Simulation summary

[PW6B95-D3(BJ)//ωB97X-D3(BJ)] homogeneous gas-phase protolytic reaction between SiF4 and HI producing SiF3I and HF (remark: the same calculation in ωB97M-V missed its lab check on activation energies): ΔH‡(298 K) relative to separated reactants on the singlet surface = 171.8 kJ/mol
[ωB97M-V//ωB97X-D3(BJ)] the gas-phase protolysis SiH(CH3)3 + N2H4 → SiH(CH3)2(NHNH2) + CH4 (remark: this method missed its lab check on activation energies): ΔH‡(298 K) relative to separated reactants on the singlet surface = 192.1 kJ/mol
[PBE0-D3(BJ)] the gas-phase reaction Ge(NEtMe)4 → Ge(NHMe)(NEtMe)3 + C2H4 (remark: not checked against measurements): enthalpy of activation, ΔH‡, at T = 298 K for one step = 269.1 kJ/mol, molar entropy of activation for one step at 298 K and 1 bar = 11 J/(mol K)
[PBE0-D3(BJ)] gas-phase reaction Ti(C5Me5)(OMe)3 + H2O → Ti(C5Me5)(OH)(OMe)2 + MeOH (remark: not checked against measurements; the barrier from the reactants' complex may be much higher): ΔH^‡ at 298 K for one step, referenced to isolated reactants = 16.4 kJ/mol, entropy of activation at 298 K and 1 bar (elementary step, from separated reactants) = -178 J/(mol K)
[ωB97M-V//PBE0-D3(BJ)] gas-phase reaction Y(NEtMe)3 → YH(NEtMe)2 + MeN=CHMe (remark: not checked against measurements; the saddle lies below the separated products): enthalpy of activation, ΔH‡, at T = 298 K for one step = 83.0 kJ/mol, ΔG‡ (298 K, 1 bar), one step = 82 kJ/mol, ΔG‡ (500 K, 1 bar), one step = 81 kJ/mol, ΔG‡ (700 K, 1 bar), one step = 79 kJ/mol
[RPBE//PBE0-D3(BJ)] the gas-phase reaction SiH3OCH(CH3)2 → CH3C(CH3)O + SiH4 (remark: the same calculation in ωB97M-V missed its lab check on main-group barriers): ΔH‡ at 298 K for one step = 249.7 kJ/mol
[ωB97M-V//PBE0-D3(BJ)] gas-phase reaction Si3H8 + HF → SiH(SiH3)2F + H2 (remark: not checked against measurements; the barrier from the reactants' complex may be much higher): ΔH^‡ at 298 K for one step, referenced to isolated reactants = 128.7 kJ/mol, Gibbs free energy of activation at 298 K and 1 bar (one step, relative to separated reactants) = 168 kJ/mol, Gibbs free energy of activation at 500 K and 1 bar (one step, relative to separated reactants) = 197 kJ/mol, Gibbs free energy of activation at 700 K and 1 bar (one step, relative to separated reactants) = 225 kJ/mol
[CCSD(T)//PBE0-D3(BJ)] gas-phase reaction CoF2 + SiH4 → CoHF + SiH3F (remark: not checked against measurements; the program warned about an electronic state; oxidative addition wasn't searched): ΔH^‡ at 298 K for one step, referenced to isolated reactants = -3.7 kJ/mol
[PBE0-D3(BJ)//ωB97X-D3(BJ)] gas-phase protolysis MoH2Cp2 + HCl → MoHCp2Cl + H2 (remark: the same calculation in ωB97M-V missed its lab check on activation energies): ΔH‡(298 K) relative to separated reactants on the singlet surface = 103.4 kJ/mol
[ωB97M-V//ωB97X-D3(BJ)] gas-phase silyl group transfer between WF6 and SiHCl3 producing W(SiCl3)F5 and HF (remark: not checked against measurements): ΔH‡(298 K) relative to separated reactants on the singlet surface = 234.8 kJ/mol
[PBE0-D3(BJ)//ωB97X-D3(BJ)] vapor-phase abstraction reaction of Zn(C2H5)2 with hydrogen atoms producing Zn(C2H4)(C2H5) and H2 (remark: the same calculation in ωB97M-V missed its lab check on activation energies): doublet TS enthalpy relative to isolated reactants (T = 298 K) = 10.6 kJ/mol
[ωB97M(2)//PBE0-D3(BJ)] gas-phase reaction Ir(Me-amd)(C2H4)2 + NH3 → Ir(NH2)(C2H4)2 + HMe-amd, Me-amd: N,N'-dimethylacetamidinato (remark: not checked against measurements; the saddle lies below the separated products; the reactants first form a complex; the barrier from the reactants' complex may be much higher): ΔH^‡ at 298 K for one step, referenced to isolated reactants = -7.2 kJ/mol
[r2SCAN-D4//ωB97X-D3(BJ)] vapor-phase conversion of AlCl3 and Si2H6 into AlHCl2 and SiH3SiH2Cl by exchange of ligands (remark: not checked against measurements; the saddle lies below the separated products): ΔH‡(298 K) relative to separated reactants on the singlet surface = 55.6 kJ/mol
[PBE0-D3(BJ)//ωB97X-D3(BJ)] vapor-phase conversion of SiCl4 and Al(C2H5)3 into SiCl3CH2CH3 and Al(C2H5)2Cl by exchange of ligands (remark: not checked against measurements): ΔH‡(298 K) relative to separated reactants on the singlet surface = 62.5 kJ/mol
[ωB97M-V//ωB97X-D3(BJ)] homogeneous gas-phase protolytic reaction between Si(CH3)4 and HCOOH producing Si(CH3)3(OCHO) and CH4 (remark: this method missed its lab check on activation energies): ΔH‡(298 K) relative to separated reactants on the singlet surface = 165.4 kJ/mol
[r2SCAN-D4//PBE0-D3(BJ)] gas-phase reaction GeBr4 + H2O → GeBr3(OH) + HBr (remark: not checked against measurements; the barrier from the reactants' complex may be much higher): ΔH^‡ at 298 K for one step, referenced to isolated reactants = 83.1 kJ/mol
[optB88-vdW//PBE0-D3(BJ)] gas-phase reaction SiI3N(C(CH3)(NCH3))(CH3) → CH3NC(CH3)NCH2 + SiHI3 (remark: the same calculation in ωB97M-V missed its lab check on main-group barriers): ΔH‡ at 298 K for one step = 203.9 kJ/mol
[CCSD(T)//PBE0-D3(BJ)] gas-phase reaction Si(NMe2)3(NEtMe) → Si(NHMe)(NMe2)3 + C2H4 (remark: not checked against measurements): enthalpy of activation, ΔH‡, at T = 298 K for one step = 282.1 kJ/mol
[CCSD(T)//PBE0-D3(BJ)] gas-phase reaction Si2H6 + NH3 → SiH2(SiH3)(NH2) + H2 (remark: not checked against measurements; the barrier from the reactants' complex may be much higher): ΔH^‡ at 298 K for one step, referenced to isolated reactants = 170.7 kJ/mol
[ωB97M(2)//PBE0-D3(BJ)] the gas-phase reaction Nb(NEt2)5 + H2O → Nb(NEt2)4(OH) + HNEt2 (remark: not checked against measurements; the barrier from the reactants' complex may be much higher): ΔH^‡ at 298 K for one step, referenced to isolated reactants = 5.1 kJ/mol
[r2SCAN-D4//ωB97X-D3(BJ)] vapor-phase conversion of SiH3N(CH3)2 and AlCl3 into SiH2ClN(CH3)2 and AlHCl2 by exchange of ligands (remark: not checked against measurements; the saddle lies below the separated products): ΔH‡(298 K) relative to separated reactants on the singlet surface = 11.0 kJ/mol
[CCSD(T)//PBE0-D3(BJ)] gas-phase reaction In(NEtMe)3 + NH3 → In(NH2)(NEtMe)2 + HNEtMe (remark: not checked against measurements; the saddle lies below the separated products; the reactants first form a complex; the barrier from the reactants' complex may be much higher): ΔH^‡ at 298 K for one step, referenced to isolated reactants = -30.2 kJ/mol
[CCSD(T)//ωB97X-D3(BJ)] the gas-phase protolysis NbF5 + CH3CH(CH3)OH → Nb(CH3CH(CH3)O)F4 + HF (remark: the same calculation in ωB97M-V missed its lab check on activation energies; the saddle lies below the separated products; its basis overbinds saddles with such heavy atoms, so the barrier is probably too low): ΔH‡(298 K) relative to separated reactants on the singlet surface = -17.9 kJ/mol
[PBE0-D3(BJ)] gas-phase reaction AlHMe2 + NH3 → AlMe2(NH2) + H2 (remark: not checked against measurements; the barrier from the reactants' complex may be much higher): ΔH^‡ at 298 K for one step, referenced to isolated reactants = -10.0 kJ/mol, entropy of activation at 298 K and 1 bar (elementary step, from separated reactants) = -154 J/(mol K)
[r2SCAN-D4//PBE0-D3(BJ)] gas-phase reaction Co(dmap)3 + H2O → Co(OH)(dmap)2 + Hdmap, dmap: 1-dimethylamino-2-propoxo (remark: not checked against measurements; the saddle lies below the separated products; a ground state's spin is unsure; the barrier from the reactants' complex may be much higher): ΔH^‡ at 298 K for one step, referenced to isolated reactants = 3.2 kJ/mol
[r2SCAN-D4//ωB97X-D3(BJ)] the gas-phase reaction Hf(MeCp)2(CH3)2 + SiH3NHSiH3 → Hf(N(SiH3)2)(MeCp)(CH3)2 + MeCpH, second reactant: a molecular model of an imide bridge; surface modeled: silicon nitride; MeCpH: 1-methylcyclopentadiene (remark: not checked against measurements): ΔH‡(298 K) relative to separated reactants on the singlet surface = 110.5 kJ/mol
[r2SCAN-D4//PBE0-D3(BJ)] gas-phase reaction Si(OEt)4 → Si(OH)(OEt)3 + C2H4 (remark: not checked against measurements): enthalpy of activation, ΔH‡, at T = 298 K for one step = 242.7 kJ/mol
[PW6B95-D3(BJ)//ωB97X-D3(BJ)] homogeneous gas-phase protolytic reaction between SiCl(CH3)3 and N2H4 producing Si(CH3)3(NHNH2) and HCl (remark: the same calculation in ωB97M-V missed its lab check on activation energies): ΔH‡(298 K) relative to separated reactants on the singlet surface = 69.3 kJ/mol
[r2SCAN-D4//ωB97X-D3(BJ)] the gas-phase reaction C6H5NH2 + SiH(NH2)3 → H2 + Si(NH2)3(NHC6H5), second reactant: a molecular model of a hydride on nitride; surface modeled: silicon nitride (remark: not checked against measurements): ΔH‡(298 K) relative to separated reactants on the singlet surface = 124.9 kJ/mol
[r2SCAN-D4//PBE0-D3(BJ)] gas-phase reaction ScH3 + H2O → ScH2(OH) + H2 (remark: not checked against measurements; the reactants first form a complex; the barrier from the reactants' complex may be much higher): ΔH^‡ at 298 K for one step, referenced to isolated reactants = -124.0 kJ/mol
[RPBE//PBE0-D3(BJ)] gas-phase reaction Hf(N(CH3)2)3Cp → Hf(CH3NCH2)(N(CH3)2)Cp + HN(CH3)2 (remark: the same calculation in ωB97M-V missed its lab check on main-group barriers; the saddle lies below the separated products): ΔH‡ at 298 K for one step = 126.5 kJ/mol
[r2SCAN-D4//ωB97X-D3(BJ)] gas-phase reaction MoOF4 + Si(OH)(NH2)3 → MoO(OSi(NH2)3)F3 + HF, second reactant: a molecular model of a silanol on nitride; surface modeled: silicon nitride (remark: not checked against measurements): ΔH‡(298 K) relative to separated reactants on the singlet surface = -12.5 kJ/mol